{"formula": "HfO2 (amorphous, 6.7 surface OH per nm²)", "case": "C atom (bonded to 3 H and Si; one of 3 alike) of intact adsorbed SiMe3(NMe2), surface concentration Γ = 0.84 nm⁻²", "xc": "r²SCAN ΔSCF on r²SCAN+rVV10 geometries", "remark": "not checked against measurements; one small patch, and a learned potential made the glass", "C 1s core-electron binding energy (CEBE) relative to that of C with 3 H and one Si as bonded neighbours in the free Me3SiNMe2 molecule [eV]": -0.64, "ΔBE_initial(C 1s) vs. C bonded to 3 H and Si in SiMe3(NMe2)(g) [eV]": 0.29, "final-state contribution to the C 1s core-level shift relative to C bonded to 3 H and Si in gas-phase SiMe3(NMe2) [eV]": -0.93}
{"formula": "a-Ga-Zn-O (cation ratio Ga:Zn = 1:2)", "case": "Zn atom (bonded to 4 O at 1.89 to 2.08 Å), quenched structure 1, no defects", "xc": "HSE06 on r²SCAN geometries", "remark": "such values missed their lab check; a learned potential made the glass", "C_Q(⁶⁷Zn) [MHz]": 18.0}
{"formula": "loss of one H atom from adsorbed CH3CNHCH2 to the Ru(0001) surface, leaving CH3CNHCH* and H*", "xc": "RPBE//rev-vdW-DF2", "remark": "not checked against measurements", "reaction energy with each species adsorbed separately [eV]": -0.37}
{"formula": "borosilicate glass with an atomic ratio B:Si = 4:15 (modeled as Si30B8O72)", "case": "reaction B-O + NH3 → B-NH2 + H-O of one molecule with one B-O bond, at a representative 1.36 Å B–O bond, attacked B coordinated by 3 O, leaving O by 1 B and 1 Si, B–O–Si angle 125°", "xc": "rev-vdW-DF2 on r²SCAN+rVV10 geometries", "remark": "barely checked against measurements; the glass is a bond-switching model; probably about 0.2 eV too low, to judge by coupled cluster on molecules", "E(TS) − E(free molecule) − E(empty glass) [eV]": 0.82, "activation energy Ea from the lowest-energy pre-reaction state at the bond [eV]": 1.66}
{"formula": "wurtzite AlN with B on 4.17% of the cation sites and Gd on 4.17% of the cation sites", "case": "stress-free, one quasi-random Al44B2Gd2N48 cell", "xc": "r²SCAN+rVV10", "average Born dynamical charge of Al transverse to the c axis [e]": 2.55, "average Born effective charge of Al, ∥ c [e]": 2.71, "average Born dynamical charge of B transverse to the c axis [e]": 2.46, "average Born effective charge of B, ∥ c [e]": 2.28, "average Born dynamical charge of Gd transverse to the c axis [e]": 3.15, "average Born effective charge of Gd, ∥ c [e]": 3.23}
{"formula": "SiO2 (amorphous, 4.1 surface OH per nm²)", "case": "surface O atom (bonded to Si, and to Al of the adsorbate; level with the adsorbate-free surface's top heavy atom; one of 2 alike) beside the adsorbed product of the step O-H* + O-AlMe2* → (O)2AlMe* + CH4 (earlier: AlMe3 monomer binds at O-H and loses Me as CH4), surface concentration Γ = 0.69 nm⁻²", "xc": "r²SCAN ΔSCF on r²SCAN+rVV10 geometries", "remark": "its lab check passed, but had no case like this; one small patch, and a learned potential made the glass; the surface is metastable, as it has a lower form; the product may have lower forms", "BE(O 1s) relative to E_vac of the surface prior to adsorption (single-line experimental calibration) [eV]": 537.70, "EB(O 1s) − EB(substrate O 1s) [eV]": -0.51, "initial-state component of the O 1s binding energy shift with respect to the substrate line [eV]": -0.63, "screening component of the substrate-referenced oxygen 1s binding-energy shift [eV]": 0.12}
{"formula": "ZrN", "sg": "No. 225", "case": "fully relaxed (111)[11-2] shear deformation", "xc": "PBEsol", "remark": "past the first instability in r2SCAN", "shear stress (true) at 28% applied shear strain [GPa]": 39.6, "shear stress (true) at 31.5% applied shear strain [GPa]": 41.4, "shear stress (true) at 35% applied shear strain [GPa]": 42.9, "shear stress (true) at 38.5% applied shear strain [GPa]": 43.6, "shear stress (true) at 42% applied shear strain [GPa]": 44.0, "shear stress (true) at 45.5% applied shear strain [GPa]": 44.2}
{"formula": "the aqueous equilibrium [GeF(OH)4]⁻ + HF ⇌ [GeF2(OH)3]⁻ + H2O", "xc": "r²SCAN-D4/SMD//B3LYP-D4 with no outer waters", "remark": "not checked against measurements, and ωB97M-V/SMD's mean absolute error on binding constants is 8.1 log units", "decimal logarithm of the equilibrium constant K at 25 °C": 10.0}